Simulation summary

MoNbS6Ti, free-standing 2D crystal
functional: PET-MAD-S 1.6 (machine-learned potential)
remark: doubtful: the cell and its end members may not have kept one structure
E_mix (reference: Ti2MoS6 and Nb2MoS6 sheets of the same type): 0.954 meV atom⁻¹